Computed values

With AMSET in r2SCAN with spin-orbit coupling, we obtain for LiCu2VO4 (space group I-4, #82) (temperature: 900, carriers: electrons, doping: 19) an AMSET thermopower at n = 10¹⁹ cm⁻³ and T = 900 K of -574 μV/K.